Computed values

formula & space group & theory & remark & result \\
\hline
Ba6Zn6ZrS14 & I4/mcm & HSEsol & - & computed E$_{g}$^dir 2.60 eV; computed fundamental gap including spin–orbit effects 2.54 eV; crystal density 4.54 g/cm3; signed distance to the hull of all other phases (positive above) 4 meV atom⁻¹ \\
Ca3TbAlTi3O12 & Ibca & B3LYP & 4f levels left out & computed E$_{g}$^dir 4.40 eV; computed fundamental gap including spin–orbit effects 4.40 eV \\
TeSO & P-1 & r2SCAN+rVV10 & - & computed E$_{g}$^dir 0.64 eV \\
AlSi$_{5}$B$_{23}$ & P1 & hybrid DFT (HSE06) & - & computed E$_{g}$^dir 2.13 eV \\